According to B3LYP-D4/C-PCM with 12 explicit outer waters, Ge(HPO4)(OH)3⁻ (aq) (tetrahedral, singlet, ligand bound by 1 phosphoryl O, protonated at phosphoryl O; ligand, in any protonation state: phosphate) has an average distance from germanium to the bound phosphoryl oxygen of 1.790 Å, an average Ge–O distance to the hydroxo ligands of 1.769 Å, a number of solute–H···OH₂ hydrogen bonds to the outer waters of 3 and a number of H-bonds accepted from outer-shell waters of 7.